Simulation summary

Ir$_2$SrP$_2$(0001) (P3$_2$21, trigonal), P-terminated, with SrIr beneath, from the bulk band edges | DFT-r2SCAN | CBM depth below vacuum 3.3 eV
SrNi$_2$FeP$_3$O$_{12}$(110) (Imma, orthorhombic), terminated by a half layer of Fe, with O beneath, from the bulk band edges | r2SCAN+U | CBM depth below vacuum 4.4 eV
Ru$_2$MgO$_8$(001) (P1, triclinic), O-terminated, with O and Ru beneath, from the bulk band edges | r2SCAN+rVV10 | CBM depth below vacuum 6.1 eV
KZnSb (P63/mmc), (11-24) surface, ending in KZnSb over KZnSb, from the bulk band edges | r2SCAN+rVV10 | CBM depth below vacuum 2.7 eV
CuDyBaTe$_3$(011) (Cmcm, orthorhombic), Cu-terminated, with Te beneath, from the bulk band edges | r2SCAN+rVV10 (remark: 4f levels left out) | CBM depth below vacuum 4.3 eV
Sc$_7$NiCl$_{12}$(10$\bar{1}$0) (R$\bar{3}$, rhombohedral), Cl-terminated, with Cl, Cl, a half layer of Sc, ScCl, Cl, ScCl and NiSc beneath, from the bulk band edges | DFT-HSE06 | CBM depth below vacuum 3.2 eV
cesium magnesium tribromide(11$\bar{2}$0) (P6$_3$/mmc, hexagonal), Br-terminated, with CsMgBr beneath, from the bulk band edges | DFT-HSE06 | CBM depth below vacuum 1.9 eV
monazite lanthanum orthophosphate(001), terminated by a half layer of O, with La beneath, from the bulk band edges | DFT-HSE06 | CBM depth below vacuum 1.0 eV
defect chalcopyrite Al$_2$HgTe$_4$(100), Te-terminated, with a half layer of Te and HgAl$_2$ beneath, from the bulk band edges | DFT-HSE06 | CBM depth below vacuum 4.2 eV
chalcopyrite Ga2AsP (I-42d), (102) surface, ending in Ga2AsP over Ga2AsP, from the bulk band edges | DFT-r2SCAN | CBM depth below vacuum 3.7 eV
Zr$_2$N$_2$S(01$\bar{1}$1) (P$\bar{3}$m1, trigonal), N-terminated, with Zr beneath, from the bulk band edges | DFT-HSE06 | CBM depth below vacuum 4.0 eV
zinc diazide(20$\bar{1}$) (C2, monoclinic), terminated by a half layer of N, with N beneath, from the bulk band edges | DFT-r2SCAN | CBM depth below vacuum 2.8 eV
YGd$_3$O$_6$(10$\bar{1}$1) (R$\bar{3}$, rhombohedral), terminated by a half layer of Gd, with O and O beneath, from the bulk band edges | DFT-HSE06 | CBM depth below vacuum 0.3 eV
t-sodium tetrathiophosphate(001), terminated by 2 S, with Na beneath, from the bulk band edges | DFT-HSE06 | CBM depth below vacuum 2.9 eV
Cs2KCoF6 (Immm), (001) surface, ending in half a plane of Cs over F, from the bulk band edges | r2SCAN+U | CBM depth below vacuum 3.3 eV
V$_2$CoSe$_4$(40$\bar{1}$) (C2/m, monoclinic), terminated by Co$_{0.5}$Se$_{0.5}$ (out of CoSe$_2$), with a half layer of V, a half layer of Se, a half layer of Se, a half layer of V, Co$_{0.5}$Se$_{1.5}$ (out of CoSe$_2$) and V beneath, from the bulk band edges | DFT-r2SCAN | CBM depth below vacuum 4.5 eV